Computed values

epsilon-SnAg3 in Pmmn, dilute solid solution of lanthanum; r2SCAN meta-GGA (remark: it replaces Ag); solution energy at the solubility limit 1.72 eV; volume change 25.6 Å³ per solute atom
CuSi2P3 in Imm2, neutral missing P atom, site 2b at 0 0.5 0.25, P-rich; r2SCAN meta-GGA; formation energy before relaxation 2.77 eV; ΔM_tot 0.0 Bohr magnetons